DFT (r2SCAN) gives GdAsO3 in P21/c an As 4p electron count per atom (filled states) of 1.7, an occupied As 4p band centre relative to the VBM of -4.44 eV, an O 2p electron count per atom (filled states) of 4.9 and an occupied O 2p band centre relative to the VBM of -3.33 eV.
DFT (r2SCAN) gives K<sub>2</sub>Ga<sub>2</sub>As<sub>2</sub>O<sub>7</sub> in P-3m1, no. 164 an avg. Bader vol. (K) of 19.3 Å^3, an avg. Bader vol. (Ga) of 9.3 Å^3, an avg. Bader vol. (As) of 22.1 Å^3 and an avg. Bader vol. (O) of 17.0 Å^3.